When an O atom (neighbours Ga at 1.88 Å (which has 5 O), Ga at 1.88 Å (4 O), Ga at 2.06 Å (5 O)) in amorphous indium gallium oxide with an atomic In:Ga ratio of 1:5 (defect-free, quenched sample 5) is calculated with LAK ΔSCF on r2SCAN geometries (remark: not checked against measurements; a learned potential made the glass), the core-level O 1s binding-energy shift (relative to its element's mean in the defect-free film) is -0.26 eV.
When an O atom (neighbours In at 2.05 Å (which has 4 O), Ga at 2.16 Å (5 O), In at 2.19 Å (5 O), In at 2.53 Å (6 O)) in amorphous indium gallium oxide with an atomic In:Ga ratio of 2:1 (defect-free, quenched sample 6) is calculated with HSE06 ΔSCF on r2SCAN geometries (remark: not checked against measurements; a learned potential made the glass), the core-level O 1s binding-energy shift (relative to its element's mean in the defect-free film) is 0.09 eV.
When an O atom (neighbours Zn at 1.96 Å (which has 4 O), In at 2.15 Å (5 O), In at 2.15 Å (4 O), Zn at 2.21 Å (5 O); 2.2 Å from the defect) at an O vacancy (charge +2; the missing O was bonded to 1 In and 3 Zn; nearest metals Zn at 2.0 Å, Zn at 2.1 Å, Zn at 2.5 Å, In at 2.8 Å and In at 2.9 Å) in amorphous indium zinc oxide with an atomic In:Zn ratio of 1:2 is calculated with LAK ΔSCF on r2SCAN geometries (remark: not checked against measurements; a learned potential made the glass; includes a lasting rearrangement of the glass; without the cell's charged background, about 0.2 eV higher per unit of positive charge), the core-level O 1s binding-energy shift (relative to its element's mean in the defect-free film) is 0.43 eV.
When an O atom (neighbours Ga at 1.83 Å (which has 4 O), Ga at 1.83 Å (4 O), Ga at 1.98 Å (5 O)) in amorphous gallium zinc oxide with an atomic Ga:Zn ratio of 5:1 (defect-free, quenched sample 7) is calculated with r2SCAN ΔSCF (remark: not checked against measurements; a learned potential made the glass), the core-level O 1s binding-energy shift (relative to its element's mean in the defect-free film) is 0.34 eV.
When an O atom (bonded to 2 O) of intact adsorbed O3 on clean β-Si3N4(10-10) surface (coverage 0.76 per nm²) is calculated with HSE06 ΔSCF on r2SCAN+rVV10 geometries (remark: not checked against measurements; a bond of the surface opens; less sure, as electrons probably drifted into a level that the hole pulls down), the core-level O 1s binding-energy shift (relative to O bonded to 2 O in gaseous O3) is -7.00 eV.
We ran r2SCAN ΔSCF on an O atom (neighbours Ga at 1.85 Å (which has 4 O), Ga at 1.90 Å (3 O), In at 2.16 Å (5 O); 2.93 Å from the defect) at an O vacancy (charge 0; the missing O was bonded to 1 In, 1 Ga and 1 Zn; nearest metals Ga at 1.6 Å, Zn at 1.6 Å, In at 1.9 Å, Ga at 3.5 Å and Ga at 3.6 Å) in amorphous InGaZnO4 (cooled at 3 K/ps) (remark: not checked against measurements; a learned potential made the glass) and found that its core-level O 1s binding-energy shift (relative to its element's mean in the defect-free film) is 0.29 eV.
We ran HSE06 ΔSCF on r2SCAN geometries on an O atom (neighbours Ga at 1.89 Å (which has 5 O), In at 2.11 Å (4 O), In at 2.42 Å (6 O), In at 2.61 Å (6 O); 2.82 Å from the defect) at an O vacancy with one H 2.5 Å away (charge -1; as H on metal; the missing O was bonded to 2 In, 1 Ga and 1 Zn; the metals nearest to the vacant site are In at 1.8 Å, In at 1.9 Å, In at 2.7 Å, In at 3.3 Å and Ga at 3.6 Å) in amorphous InGaZnO_x (In/Ga/Zn molar ratio 5/1/3) (remark: not checked against measurements; a learned potential made the glass; it may ionize in a larger cell; metals trap two of the electrons, and in HSE06 such forms are almost never as stable as charge +1; without the cell's charged background, about 0.2 eV higher per unit of positive charge) and found that its core-level O 1s binding-energy shift (relative to its element's mean in the defect-free film) is -1.12 eV.
When an O atom (in CH4GaO; bonded to H and Ga; accepting an H bond from O) of the adsorbed product of the step O-GaMe2* + H2O → O-GaMe(OH)* + CH4 (earlier: GaMe3 binds at O-H and loses Me as CH4) on hydroxylated bixbyite In2O3(111), with 3.4 bridging OH per nm² (coverage 0.56 per nm²) is calculated with PBEsol ΔSCF on r2SCAN+rVV10 geometries (remark: not checked against measurements; the product may have lower forms), the core-level O 1s binding-energy shift (relative to O bonded to 2 H in gaseous H2O) is -3.76 eV.